Calculated properties

formula & space group & system & experiment & method & remark & result \\
\hline
Al2O3 & R-3, no. 148 & uniaxial strain ε = -1% along [0001] & unstrained Al2O3 (R-3c): electronic permittivity = 3.1 (single crystal, 300 K); unstrained Al2O3 (phase not stated): refractive index = 1.76 (mean index), size of the birefringence = 0.008 & PBE+D3(BJ) & - & wavenumber of the lowest-lying optical phonon at the Brillouin zone centre (negative if imaginary) 274.3 cm⁻¹; relative permittivity εr (electronic contribution, averaged over directions) 3.154; zero-frequency electronic refractive index (directional average) 1.776; extraordinary minus ordinary refractive index -0.048 \\
Ni6PSn2 & P-62m, no. 189 & - & - & MACE-MPA-0 (machine-learned potential) & - & bulk modulus K 139 GPa \\
ordered InP0.8As0.2 & R3m, no. 160 & - & - & PBEsol & - & V/N 25.9 Å³ per atom \\
vacancy-ordered double perovskite WRb2Cl6 & Fm-3m, no. 225 & -1% (111) biaxial strain & - & PBEsol & - & calculated VBM–CBM gap 0.00 eV \\
Pb2ZrTiO6 & P4/mmm & on the lattice of Ba2ZrTiO6 & - & r2SCAN & - & harmonic average of the effective mass of holes over crystal directions 0.499 m₀ \\
VO2 & I4/m, no. 87 & - & V2O4 (P21/c): formation enthalpy = -342 kcal/mol, or -2.47 eV/atom (298 K) & r2SCAN & - & E_f -2.57 eV/atom \\
4H-SnS2 & - & +1.6% (0001) biaxial strain & - & PBE+D3 & - & V/N 23.7 Å³ per atom \\
Ir4GeSi3 & R3 & - & - & PBEsol & - & density ρ 14.21 g/cc; mean nearest-neighbour (NN) spacing 2.481 Å; lattice parameter along the a axis 6.716 Å; unit-cell edge length c 8.306 Å; avg. NN distance at the Ir site (13 neighbors) 2.742 Å \\
Ga2B3P5 & Imm2 & -1.2% uniaxial strain along [001] & - & PBE & - & CBM effective mass 0.36 m₀ \\
TiZr2Sr3O9 & Cmmm, no. 65 & - & - & PBE & - & CBM effective mass 0.67 m₀ \\
CdCoO2 & P4/mmm & - & - & PET-OMat-S (machine-learned potential) & not the ground state & wavenumber of the lowest-lying optical phonon at the Brillouin zone centre (negative if imaginary) -103.2 cm⁻¹ \\
RbLi2FeO3 & Cmcm & - & - & r2SCAN & - & largest local magnetic moment (spin contribution) 3.850 μB \\
SnHf2O6 & P-3m1, no. 164 & - & - & PW91 & doubtful: it includes the strain energy of another functional's geometry & E_f -2.88 eV/atom \\
CdMgSSe & R3m, no. 160 & - & - & HSE06@PBE & - & calculated minimum vertical band gap 2.003 eV \\
ZnCdSn2O6 & R3 & - & - & PBEsol & - & E_f -1.56 eV/atom \\
CuCs3O & P63/mmc, no. 194 & - & - & PBEsol & - & V/N 36.5 Å³ per atom \\